| Crystal | Space group | System | Method | Result |
|---|---|---|---|---|
| SrTl | - | slab model of the (110) surface, about 8 Å thick, with Mg for the outermost Sr | HSE06 | work function 3.65 eV |
| hexagonal MoSeTe | No. 186 | - | rev-vdW-DF2 | volume 22.8 Å³/atom |